First-principles data

At the PBEsol level, a single adatom of Cu on Ru(0001) with one quarter of its top-layer sites taken by Pt (remark: the same calculation in r2SCAN+rVV10 missed its lab check on metal adatoms; the added element's arrangement is assumed) shows an E_ads (vs. isolated atom, negative = bound) of -3.527 eV.

At the PBEsol level, a single Ru adatom on one pseudomorphic layer of Ni grown on Cu(111) (remark: the same calculation in r2SCAN+rVV10 missed its lab check on metal adatoms; the added element's arrangement is assumed) shows an E_ads (vs. isolated atom, negative = bound) of -5.537 eV.

According to r2SCAN+rVV10, a single Mo atom adsorbed on W(110) (remark: this method missed its lab check on metal adatoms) has an E_ads (vs. isolated atom, negative = bound) of -5.324 eV.